Computed values

BiInO4 in Cmmm, Cl atom occupying an O lattice site (ClO) (next to 2 Bi and 1 In), 1 of 16 replaced; r2SCAN meta-GGA; unit-cell edge length a 6.781 angstrom; lattice constant b 7.304 angstrom; c 3.420 angstrom; average distance from the dopant site to its 3 nearest neighbors 2.583 angstrom; per-atom volume change ΔV/V0 5.581 %
Bi3Zn3MgK in R3m; PET-OMat-S (machine-learned potential); Debye temperature (elastic) 134.3 K
Ni4Pd (101) in I4/mmm, t_film = 10.1 Å; r2SCAN meta-GGA; net magnetization 0.72 Bohr magnetons per atom
LaScCu4 in Cmmm, Co substituting for Cu, 1 in 16; N12; D(E) averaged from about 0.4 eV below to about 0.4 eV above EF 0.750 states/eV per atom
MnAl6 in Cmcm, Ni substituting for Al (site 1 of 3), 1 in 24; HSE06 hybrid DFT; ΔE_sub -0.33 eV
Cd3ZnSe3Te in Cm, (010) surface, 6.4 Å film; DFT (PBEsol); E_surf 0.29 J/m²
Ga2SSe2 in I41md, neutral Ga self-interstitial (Ga_i), 50-atom supercell, referenced to the pure elements; mBEEF (remark: doubtful: it includes the strain energy of another functional's geometry); formation energy E_f 2.11 eV
Co3RuSc4 in P4/mmm, Ta atom occupying a Sc lattice site (TaSc) (next to 8 Co), 1 of 16 replaced; MACE-MPA-0 (machine-learned potential); ΔE_sub 0.08 eV
CaPS3 in R-3, freestanding sheet, number of layers: 2; HSE06+D3; calculated band gap 3.98 eV
FeTi2 (110) in I4/mmm, t_film = 10.4 Å; r2SCAN meta-GGA; E_surf 2.12 J/m²
SrRhCoAs2 in I-4m2, (100) surface, 5.9 Å film; HSE06 hybrid DFT; calculated band gap 0.00 eV
In3PdTi2Zr10 in Pmm2, dopants far apart; r²SCAN+SOC (remark: doubtful: it includes the strain energy of another functional's geometry); pair association energy (negative favors association) -0.085 eV